Simulation summary

B3LYP-D4/C-PCM run on oxidation of the Si-Si bond of SiH(SiH₃)F-SiH₃ (Si cluster model) by peracetic acid(aq) with HF(aq), 3 extra explicit H2O, preassociated etchant at 1 mol/L, multistep oxidation (remark: this method missed its lab check) finished: Gibbs energy rise at 25 °C (between the two points that set ωB97M-V's barrier) = 62.5 kJ/mol
B3LYP-D4/C-PCM run on Si(OSiH₃)₃-NHSiH₃ + H₂PO₄⁻ reaction in water (Si–N cleavage, silicon oxynitride cluster model), plus 3 explicit H2O, etchant conc. 1 M, proceeding associatively (remark: this method missed its lab check; ωB97M-V's Si-N barriers are far below those from measured etch rates) finished: Gibbs energy rise at 25 °C (between the two points that set ωB97M-V's barrier) = 62.6 kJ/mol
B3LYP-D4/C-PCM run on NH₃-assisted In-P hydrolysis step in aqueous etching of InP (modeled by the In(OH)₂(H₂O)-PH₂ cluster), microsolvated by 3 additional H2O, c(etchant) = 1 mol/L, bond hydrolysis (remark: this method missed its lab check; the metal has fewer neighbors than in many solids, so may react far more easily than its film; the metal may hold too few waters; ωB97M-V's barriers on metals are below measured ones) finished: Gibbs energy rise at 25 °C (between the two points that set ωB97M-V's barrier) = 93.0 kJ/mol
B3LYP-D4/C-PCM run on NH₂O⁻-induced Si–H bond rupture in Si(SiH₃)F₂-H (a molecular model of silicon) in aqueous media, plus 3 explicit H2O, etchant conc. 1 M, proceeding associatively (remark: this method missed its lab check) finished: Gibbs energy rise at 25 °C (between the two points that set ωB97M-V's barrier) = 71.7 kJ/mol
B3LYP-D4/C-PCM run on the aqueous cleavage of the B-O bond of B(OH)2-OSi(OH)3 (a cluster model of borosilicate glass) by F⁻, 2 further explicit waters, etchant at 1 mol/L, associative path (remark: this method missed its lab check) finished: Gibbs energy rise at 25 °C (between the two points that set ωB97M-V's barrier) = 70.7 kJ/mol
B3LYP-D4/C-PCM run on Zn-O bond cleavage in Zn(OH)(H₂O)₂-OIn(OH)₂(H₂O) (a cluster model for In, Ga, Zn or Sn oxides such as IGZO or ITO) by aqueous HCl, route starting with metal binding of the new group, in 1 M pre-associated etchant with 3 extra explicit solvent waters (remark: this method missed its lab check; the metal has fewer neighbors than in many solids, so may react far more easily than its film; the metal may hold too few waters; ωB97M-V's barriers on metals are below measured ones; forms with a further bridge, which can be much lower, were left out) finished: Gibbs energy rise at 25 °C (between the two points that set ωB97M-V's barrier) = 47.8 kJ/mol
B3LYP-D4/C-PCM run on HF-induced splitting of Ga(OH)F(H₂O)-NHGa(OH)₂(H₂O) (GaN model cluster) at its Ga–N bond with H₃O⁺ as co-reactant under aqueous conditions, route starting with metal binding of the new group, in 1 M pre-associated etchant with 3 extra explicit solvent waters (remark: this method missed its lab check; the metal has fewer neighbors than in many solids, so may react far more easily than its film; the metal may hold too few waters; ωB97M-V's barriers on metals are below measured ones; forms with a further bridge, which can be much lower, were left out) finished: Gibbs energy rise at 25 °C (between the two points that set ωB97M-V's barrier) = 88.2 kJ/mol
B3LYP-D4/C-PCM run on neutral Sc–N bond hydrolysis in ScCl₂(H₂O)–NHSc(OH)₂(H₂O) (ScN cluster model) in water, hydrolysis pathway, in pure water, 3 extra water molecules treated explicitly (remark: this method missed its lab check; the metal has fewer neighbors than in many solids, so may react far more easily than its film; the metal may hold too few waters; ωB97M-V's barriers on metals are below measured ones; forms with a further bridge, which can be much lower, were left out) finished: Gibbs energy rise at 25 °C (between the two points that set ωB97M-V's barrier) = 64.4 kJ/mol
B3LYP-D4/C-PCM run on HF-mediated cleavage, with H₃PO₄, of the Si–N bond in the SiO_xN_y cluster Si(OSiH₃)₂(NH₂)–NHSiH₃ in aqueous solution, associative reaction path, 1 M etchant as a preformed complex, 3 added explicit waters (remark: this method missed its lab check; probably overstates the barrier, as another protonated group would leave first; ωB97M-V's Si-N barriers are far below those from measured etch rates) finished: Gibbs energy rise at 25 °C (between the two points that set ωB97M-V's barrier) = 60.3 kJ/mol
B3LYP-D4/C-PCM run on the aqueous cleavage of the Si-N bond of Si(NH2)F2-N(SiH3)2 (a cluster model of silicon nitride) by water (helped by H3PO4), 3 further explicit waters, etchant at 1 mol/L, associative path (remark: this method missed its lab check; probably overstates the barrier, as another protonated group would leave first; another of the molecules may react from a side branch more easily; ωB97M-V's Si-N barriers are far below those from measured etch rates) finished: Gibbs energy rise at 25 °C (between the two points that set ωB97M-V's barrier) = 41.5 kJ/mol
B3LYP-D4/C-PCM run on neutral Si–O bond hydrolysis in SiH(GeH₃)₂–OH (SiGe cluster model) in water, 3 additional explicit water molecules, pure water, associative mechanism (remark: this method missed its lab check) finished: Gibbs energy rise at 25 °C (between the two points that set ωB97M-V's barrier) = 98.2 kJ/mol
B3LYP-D4/C-PCM run on Si-Sn bond oxidation in an aqueous medium with HO₂⁻ as the oxidant (SiGeSn represented by a SiH₃-SnH₃ cluster), stepwise oxidation mechanism, 3 additional explicit waters, etchant concentration 1 mol/L (remark: this method missed its lab check) finished: Gibbs energy rise at 25 °C (between the two points that set ωB97M-V's barrier) = 22.8 kJ/mol
B3LYP-D4/C-PCM run on aqueous cleavage of the Ga-O bond of Ga(OH)2(H2O)-OZn(OH)(H2O)2 (a cluster model of an oxide of In, Ga, Zn or Sn, such as IGZO or ITO) by oxalic acid, 3 additional explicit water molecules, 1 M etchant, pathway in which the metal first binds the incoming group (remark: this method missed its lab check; the metal has fewer neighbors than in many solids, so may react far more easily than its film; the metal may hold too few waters; ωB97M-V's barriers on metals are below measured ones; forms with a further bridge, which can be much lower, were left out) finished: Gibbs energy rise at 25 °C (between the two points that set ωB97M-V's barrier) = 64.8 kJ/mol
B3LYP-D4/C-PCM run on cleavage of the Si-C bond of Si(OH)₃-CF₃ by water in aqueous solution, with Si(OH)₃-CF₃ as a cluster model of a low-k film as made or after a plasma, 3 additional explicit water molecules, pure water, associative mechanism (remark: this method missed its lab check) finished: Gibbs energy rise at 25 °C (between the two points that set ωB97M-V's barrier) = 97.1 kJ/mol